Computed values

Task: estimate the DFT (r2SCAN) result for the (10-11)[1-210] symmetric tilt grain boundary in AlB2-type TiB2 (remark: not checked against measurements).
Answer: excess energy of the grain boundary per unit area 2.985 J/m2 and area-normalized excess volume 0.23 angstrom

Task: estimate the r2SCAN+rVV10 result for a short-circuited W(110)/Hf0.5Zr0.5O2(001)/W(110) capacitor with a polar Pca2_1 film (8 cation planes thick, ordered alloy, bcc W strained to fit the film, abrupt single-domain model, polarization counted from cubic fluorite, with 1/2 O removed for each outermost cation at its top interface, polarized toward the top interface) (remark: not checked against measurements).
Answer: Δ(E_CBM − EF) at the top interface relative to the stoichiometric termination -0.85 eV

Task: estimate the LAK on r2SCAN geometries result for an O atom (bonded to 4 Zn at 1.93 to 2.02 Å) in amorphous gallium zinc oxide with an atomic Ga:Zn ratio of 1:2 (non-defective cell, melt-quench realization 2) (remark: such values missed their lab check; a learned potential made the glass).
Answer: oxygen-17 quadrupolar coupling C_Q -2.43 MHz

Q: What does DFT (PBEsol) give for V_Al–V_Re complex in orthorhombic Al6 Re1 [Cmcm, No. 63] (remark: the same calculation in r2SCAN missed its lab check on diffusion in compounds; may depend on the cell's size)?
A: The effective defect formation energy in the stoichiometric compound at 300 °C is 1.94 eV.

Task: estimate the DFT (r2SCAN) result for the vacancy–Mg complex (V_{O}–Mg_{Zn}) in monoclinic IGZO (InGaZnO4) [P2/m, No. 10] (with an ordered cation distribution, O site with local environment 3 In + 1 Zn, mean neighbour distance 2.12 Å, net spin moment 1 μB when the charge is +1 and 0 μB when it is 0, in a metastable geometry when it is 0) (remark: one charge is never the lowest (negative U); the pair isn't bound at some charges; such values missed their lab check).
Answer: PL band width W(0 K) for hole capture by the 0 state 0.41 eV

Q: What does CCSD(T)//ωB97X-D3(BJ) give for the gas-phase dissociative ionization e⁻ + SeH(SiMe3) → Se(SiMe3) + H⁺ + 2 e⁻ (remark: not checked against measurements)?
A: The 0 K thermochemical threshold energy is 16.89 eV.

Q: What does rev-vdW-DF2 give for Ti(C2H5)I3* + H* → TiI3* + C2H6* on γ-TiAl(110) (Al termination) (remark: a much lower path may exist)?
A: The Ti-C separation at the saddle point for the dissociating bond is 2.26 angstrom, the d(C–H) at the transition state for the incipient bond is 1.55 angstrom, the TS imaginary mode frequency with a frozen slab (absolute value) is 730 1/cm, the net Bader charge on the adsorbate in the activated complex is -1.34 e and the zero-point energy correction to the forward activation energy is -0.02 eV.

Q: What does RPBE//rev-vdW-DF2 give for *SiHF3 → *SiF3 + *H on t-MoSi2(112) (tetragonal phase, Si-terminated)?
A: The Ea from the adsorbed reactant is 0.82 eV and the transition-state energy referenced to the vapor-phase reactant is 0.91 eV.

Q: What does B3LYP-D4/C-PCM give for the second transition state in the aqueous oxidation of the Ge-Si bond of Ge(GeH3)2(OH)-SiH3 (a cluster model of SiGe) by peracetic acid (3 further explicit waters, etchant at 1 mol/L, multistep oxidation; at this point: Ge-O forms, Ge-Si breaks and O-O breaks)?
A: The Ge–Si(leaving group) distance is 2.486 angstrom, the magnitude of the imaginary vibrational frequency is 419 1/cm, the germanium–oxygen separation along the forming bond is 2.692 angstrom and the angle between the incoming and leaving groups at the reaction center is 41 degrees.

Task: estimate the PBEsol + a Boltzmann size-effect model result for L12 Mg3In (no grain boundaries, completely diffuse surface scattering, orientation average) (remark: not checked against measurements; its bulk resistivity comes from a calculation that missed its lab check).
Answer: 295 K resistivity of a 5 nm-thick film 14.1 μΩ cm, 295 K resistivity of a 10 nm-thick film 10.2 μΩ cm, 295 K resistivity of a 20 nm-thick film 8.00 μΩ cm and 295 K resistivity of a 50 nm-thick film 6.65 μΩ cm

Q: What does LAK + Landauer transport give for the Σ29 (423)[11-2] symmetric tilt grain boundary in CsCl-type RhAl (remark: the same calculation in r2SCAN missed its lab check on pure metals' clean boundaries)?
A: The specific resistance (resistance × area) is 3.09 fΩ m², the average electron reflection coefficient is 55.8 % and the G/A (Landauer) is 0.1805 ×10¹⁵ S/m².

Task: estimate the ωB97M-V/C-PCM//B3LYP-D4 result for the wet-etch step in which aqueous HF2⁻ cleaves Si(OH)3-Cl at the Si-Cl bond (3 additional explicit H₂O, etchant at 1 mol L⁻¹, associative reaction path) (remark: this method missed its lab check).
Answer: largest free energy barrier at 25 °C measured from the reactants or any preceding minimum 24.5 kJ/mol and log10 of the per-bond transition state theory rate in s⁻¹ at 25 °C in 1 M etchant 8.5